First-principles data

crystal, space group, system, method, result
HfVS2Se2, -, 2D slab, PBE, mean nearest-neighbour (NN) spacing 2.487 Å; out-of-plane distance between the outermost atoms 3.317 Å; lattice parameter a 3.511 Å; cell length b 6.109 Å; ⟨d⟩ from the Hf site to its 6 NNs 2.611 Å
palladium bromide (PdBr2), "C2/c, no. 15", "+1.2% shear, axes [001] and [010]", PBE+D3(BJ), mean nearest-neighbour (NN) spacing 2.453 Å; shortest Pd–neighbor distance in the first coordination shell 2.453 Å; longest Pd–X distance (X = first-shell neighbor) 2.455 Å
Ge2SSe, -, "2D slab, in-plane εxx = εyy = +2.4%", PBE, mean nearest-neighbour (NN) spacing 2.469 Å; out-of-plane distance between the outermost atoms 2.484 Å; shortest S–neighbor distance in the first coordination shell 2.395 Å; longest S–X distance (X = first-shell neighbor) 2.541 Å
lead strontium titanium oxide (PbSrTi2O6), "P4mm, no. 99", "under uniaxial strain of +3% in the [110] direction, other dimensions fixed", PBE, mean nearest-neighbour (NN) spacing 2.052 Å; shortest Ti–neighbor distance in the first coordination shell 1.795 Å; longest Ti–X distance (X = first-shell neighbor) 2.009 Å